When hexafluoroacetylacetone (enol) adsorbed on SiOCH model surface of methylated a-SiO2 (2.8 Si-CH3/nm², 1.4 OH/nm²) (1.45 nm² supercell) is calculated with transition-state theory on ωB97M-V//r²SCAN+rVV10 (remark: not checked against measurements; one patch of a glass that a learned potential made; the slab may have a lower form), the Arrhenius desorption activation energy of the intact molecule at 250 °C is 0.76 eV, the log10 k_des (k_des in s⁻¹) for desorption of the intact molecule at 150 °C is 9.1, the log10 k_des (k_des in s⁻¹) for desorption of the intact molecule at 250 °C is 10.8, the log10 k_des (k_des in s⁻¹) for desorption of the intact molecule at 350 °C is 12.0 and the log10 k_des (k_des in s⁻¹) for desorption of the intact molecule at 450 °C is 12.8.